{"formula": "Ni3ZnGaGe", "sg": "P-6m2", "xc": "r2SCAN meta-GGA", "cell volume per atom [Å³ per atom]": 13.8}
{"formula": "tetragonal RaLiCl3", "sg": "#127", "xc": "r2SCAN+rVV10", "energy above the convex hull of competing phases [meV per atom]": 4}
{"formula": "orthorhombic BaSb2Te2S2", "sg": "#62", "xc": "r2SCANh", "cell volume per atom [Å³ per atom]": 31.3}
{"formula": "monoclinic Te3Cl2", "sg": "#13", "experimental value": "Te3Cl2 (P21/c): band gap 1.35 eV (single crystal, electrical conductivity vs temperature)", "xc": "r2SCAN+D4", "calculated VBM–CBM gap [eV]": 1.16}
{"formula": "RaBe2N2", "sg": "I4/mcm", "xc": "r2SCAN meta-GGA", "formation enthalpy [eV per atom]": -1.04}
{"formula": "cubic PdIrSc2", "sg": "#225", "xc": "r2SCAN meta-GGA", "bulk resistivity at room temperature [μΩ-cm]": 6.4}
{"formula": "CaNiSi3", "sg": "P4mm", "xc": "r2SCAN meta-GGA", "formation enthalpy [eV per atom]": -0.31}
{"formula": "orthorhombic Au2O3", "sg": "#43", "experimental value": "density 10.61 g/cm³", "xc": "r2SCAN meta-GGA", "crystal density [g/cm^3]": 11.08, "energy above the convex hull of competing phases [meV per atom]": -46, "cohesive energy [eV per atom]": 3.22}
{"formula": "LaBi2O4Br", "sg": "P4/mmm", "xc": "r2SCAN meta-GGA", "net magnetization [Bohr magnetons per atom]": 0.00}
{"formula": "monoclinic NbNaSiO5", "sg": "#9", "xc": "HSE06 hybrid DFT", "calculated VBM–CBM gap [eV]": 4.90}
{"formula": "DyRhBi", "sg": "F-43m", "xc": "PBEsol, Reuss's bound at 300 K", "Reuss lower bound on the bulk modulus at T = 300 K from GGA-PBEsol [GPa]": 95.9}
{"formula": "orthorhombic Nb2MgO4", "sg": "#58", "xc": "r2SCAN meta-GGA", "net magnetization [Bohr magnetons per atom]": 0.00}
{"formula": "Y3InH4", "sg": "P4/mmm", "xc": "r2SCAN meta-GGA", "formation enthalpy [eV per atom]": -0.78}
{"formula": "orthorhombic NiLa", "sg": "#63", "xc": "isotropic Eliashberg theory in PBEsol", "superconducting transition temperature from isotropic Eliashberg theory [K]": 1.4}
{"formula": "triclinic Al2BaTeI6", "sg": "#1", "case": "compare: mixture", "xc": "DFT-LDA", "calculated LDA band gap [eV]": 2.76}
{"formula": "trigonal ordered Sc0.2Ga0.8N", "sg": "#156", "xc": "r2SCAN+rVV10", "net magnetization [Bohr magnetons per atom]": 0.00}
{"formula": "trigonal ScLiSe2", "sg": "#156", "xc": "r2SCAN+rVV10", "static relative permittivity": 13.7}
{"formula": "BaPtSb2", "sg": "Cmcm", "xc": "r2SCAN+rVV10, for the best-conducting or the mean polarisation", "remark": "above a zero of ε1 at 4.29 eV that is too damped to count", "lowest plasmon energy (best-conducting or mean polarization) [eV]": 11.54}
{"formula": "tetragonal LaBaTlF6", "sg": "#107", "xc": "DFT (PBEsol)", "net magnetization [Bohr magnetons per atom]": 0.00}
{"formula": "cubic HgAu4Na", "sg": "#216", "xc": "r2SCAN meta-GGA", "calculated VBM–CBM gap [eV]": 0.00}
{"formula": "CrB-type NbB", "xc": "r2SCAN, from the Fermi surface", "average plasma frequency [eV]": 4.91}
{"formula": "BeB2S4", "sg": "P42/m", "xc": "r2SCAN meta-GGA", "formation enthalpy [eV per atom]": -0.56}
{"formula": "orthorhombic RhLaSb", "sg": "#62", "xc": "PBEsol, at 300 K with vibrations", "mean atomic volume at T = 300 K from the PBEsol functional with lattice vibrations [Å³ per atom]": 22.89}
{"formula": "Zn2AlTaN4", "sg": "I-4", "xc": "HSE06 hybrid DFT", "calculated VBM–CBM gap [eV]": 4.00}
{"formula": "K2GeSiSe4", "sg": "I-42m", "xc": "r2SCAN+rVV10", "crystal density [g/cm^3]": 3.84, "energy above the convex hull of competing phases [meV per atom]": 66, "cohesive energy [eV per atom]": 3.54}
{"formula": "orthorhombic KSCN", "sg": "#57", "xc": "a symmetry test for piezoelectricity", "maximum energy harvesting figure of merit e31,f²/ε [GPa]": 0.0, "hydrostatic piezoelectric coefficient dh [pC/N]": 0.0, "max. piezoelectric shear coefficient d_shear [pC/N]": 0.0, "maximum thickness-shear mode (TSM) coupling k² [%]": 0.0}
{"formula": "tetragonal Ir2BaP2", "sg": "#139", "case": "wavelength: 633, thickness: 10", "xc": "PBEsol, for the best-conducting or the mean polarisation", "lowest plasmon energy (best-conducting or mean polarization) [eV]": 16.35}
{"formula": "tetragonal AlAuSr", "sg": "#129", "xc": "r2SCAN meta-GGA", "crystal density [g/cm^3]": 6.99, "cohesive energy [eV per atom]": 3.60, "DOS at EF [per eV per atom]": 0.523}
{"formula": "monoclinic YLuCl3", "sg": "#12", "xc": "r2SCAN+rVV10", "cell volume per atom [Å³ per atom]": 24.8}
{"formula": "orthorhombic TiCuRbTe3", "sg": "#52", "xc": "r2SCANh", "net magnetization [Bohr magnetons per atom]": 0.00}
{"formula": "tetragonal InAuZr2", "sg": "#139", "xc": "linear response in PBEsol", "electron-phonon coupling parameter λel-ph": 0.58}
{"formula": "cubic ordered CuSe0.75S0.25", "sg": "#215", "xc": "r2SCAN meta-GGA", "formation enthalpy [eV per atom]": -0.21}